1. rhombohedral Zr3TaNb8 (No. 160), +0.5% biaxial strain in the (10-10) plane: r2SCAN meta-GGA density of states within about 0.4 eV of the Fermi level 1.466 states/eV per atom, energy relative to the unstrained cell 0.431 meV/atom, mean in-plane stress, positive in tension 0.697 GPa
2. hexagonal TiCr2AlC2 (chromium titanium aluminium carbide) (No. 194), +1.12% shear strain between [11-20] and [0001]: DFT (PBEsol) density of states within about 0.4 eV of the Fermi level 0.671 states/eV per atom, spin polarisation near the Fermi level 15.16 %, largest spin moment on one atom 0.648 μB, energy relative to the unstrained cell 0.576 meV/atom, shear stress 1.576 GPa